Calculated properties

[rev-vdW-DF2] SiH₃ adsorbate on Ru(0001) predosed with 1.3 hfac per square nanometre, 1.59 nm² cell, hfac: hexafluoroacetylacetonate: net Bader charge of the adsorbate = 0.27 e, change in surface work function after adsorption = -0.11 eV, top harmonic vibrational frequency of the adsorbed species = 2143 cm-1